Simulation summary

Within DFT (r2SCAN), rhombohedral Sr3HgPtO6 [#167] is found to have a V_zz at the Sr nucleus of -4.61 ×10²¹ V/m², an EFG asymmetry parameter η at the Sr site of 0.33, a magnitude of the Sr quadrupole coupling constant of 34.0 MHz, a highest Sr NQR frequency of 5.62 MHz, a V_zz at the O nucleus of 9.83 ×10²¹ V/m² and an EFG asymmetry parameter η at the O site of 0.77.
Within DFT (r2SCAN), orthorhombic SrCo5As3 [#63] is found to have a V_zz at the Sr nucleus of 1.26 ×10²¹ V/m², an EFG asymmetry parameter η at the Sr site of 0.22, a magnitude of the Sr quadrupole coupling constant of 9.32 MHz and a highest Sr NQR frequency of 1.55 MHz.
monoclinic C2H8NCl [#11] was studied in r2SCAN+rVV10, where its V_zz at the N nucleus equals 1.72 ×10²¹ V/m², its EFG asymmetry parameter η at the N site equals 0.16, its magnitude of the N quadrupole coupling constant equals 0.851 MHz, its highest N NQR frequency equals 0.672 MHz, its V_zz at the Cl nucleus equals -2.99 ×10²¹ V/m² and its EFG asymmetry parameter η at the Cl site equals 0.51.
Within r2SCAN+rVV10, monoclinic CsSrAsS4 [#11] is found to have a V_zz at the Cs nucleus of 5.94 ×10²¹ V/m², an EFG asymmetry parameter η at the Cs site of 0.77, a magnitude of the Cs quadrupole coupling constant of 0.492 MHz, a highest Cs NQR frequency of 0.099 MHz, a V_zz at the Sr nucleus of -3.39 ×10²¹ V/m² and an EFG asymmetry parameter η at the Sr site of 0.78.